Q³ α-cristobalite SiO2(101) surface (4.9 SiOH nm⁻²), band of the Si-O stretch of OH bonded to Si (mixed with the motion of the slab's own bonds; 4 modes per cell) at the reacting site after the step In-O-H* + HfCl4 → In-O-HfCl3* + HCl (earlier: InMe3 binds at O-H and loses Me as CH4, then H2O replaces the grafted group's Me with OH, releasing CH4 (twice)), simulation cell of 1.6 nm² by PBEsol (remark: another conformer than in r2SCAN+rVV10; the product may have lower forms) -> ⟨d⟩ of the stretching bonds 1.630 Å
otherwise H-terminated Si(001)-2×1, band of the symmetric B-H stretch of BH2 bonded to two Si (one mode per cell) at the reacting site after the step BH3(g) → BH2* + H* (at neighbouring atoms of two dimers in one row (bare Si and bare Si)), simulation cell of 2.4 nm² by rev-vdW-DF2 (remark: the product may have lower forms) -> ⟨d⟩ of the stretching bonds 1.205 Å